Simulation summary

Q: What does DFT-r2SCAN give for RbLuBeSe3 [Cmcm]?
A: The r2SCAN E_g w/o SOC is 2.51 eV.

Q: What does r2SCAN+rVV10 give for K2Ag2TiTe4 [C222]?
A: The average volume per atom is 32.0 A^3/atom.

Q: What does DFT-r2SCAN give for V3WCr2 [P4/mmm]?
A: The V 3d PDOS at E_F (states/eV/V atom) is 0.78, the W 5d PDOS at E_F (states/eV/W atom) is 0.52 and the Cr 3d PDOS at E_F (states/eV/Cr atom) is 0.62.

Task: estimate the DFT-r2SCAN result for Cs2NaCuF6 [Fm-3m].
Answer: largest sphere-integrated spin magnetic moment 1.21 μB